{"compound": "anatase-type TiO2 containing 1 interstitial Li and 1 Ti-site La for every 16 formula units", "system": "most stable configuration found, fully relaxed cell, P1 symmetry, ideal anatase axes with a ≤ b", "method": "PBEsol on r2SCAN+rVV10 geometries", "remark": "not checked against measurements", "mean Born effective charge of O along a [e]": -3.07, "mean Born effective charge of O along b [e]": -3.06, "mean Born effective charge of O along c [e]": -2.73, "mean Born effective charge of Li along a [e]": 0.99, "mean Born effective charge of Li along b [e]": 0.97, "mean Born effective charge of Li along c [e]": 0.93}
{"compound": "rock-salt CaO supercell with 8 of its 16 Ca atoms replaced by Be", "system": "one quasirandom arrangement, vanishing stress tensor, sp. gr. P1, pseudocubic directions labeled so that a ≤ b ≤ c", "method": "PBEsol on r2SCAN+rVV10 geometries", "remark": "not checked against measurements; the rock-salt cell is probably only metastable; the rock-salt cell is partly reconstructed", "mean Born effective charge of O along a [e]": -1.95, "mean Born effective charge of O along b [e]": -1.94, "mean Born effective charge of O along c [e]": -2.09}
{"compound": "rock-salt SrO supercell with 1 of its 16 Sr atoms replaced by Ba", "system": "zero stress, Im-3m, pseudocubic axes a ≤ b ≤ c", "method": "PBEsol on r2SCAN+rVV10 geometries", "remark": "not checked against measurements", "mean Born effective charge of O along a [e]": -2.47, "mean Born effective charge of O along b [e]": -2.47, "mean Born effective charge of O along c [e]": -2.47}